## In3AlN4 in R-3m
PBEsol results
B_0: 195 GPa

## intermetallic Os2CdZn4Ga in R-3m
PBE results
mean density of states in a window of roughly ±0.2 eV centred on E_F: 0.391 states/eV per atom